Simulation summary

## As1 Cs2 Tl1 (P21/m, monoclinic), Hg_Tl, with 25% mercury
DFT (PBEsol) results
remark: doubtful
net μ_spin per cell: 0.334 μB
maximum spin magnetic moment on a single atom: 0.021 μB

## Sr2GeAs2 (P21/c)
HSE06 hybrid DFT results
strong optical absorption onset E_onset at 10 μm⁻¹: 1.633 eV
reflectivity at 589 nm: 35.22 %
k (589 nm): 1.112
refractive index at a wavelength of 193 nm: 1.523
k (193 nm): 2.059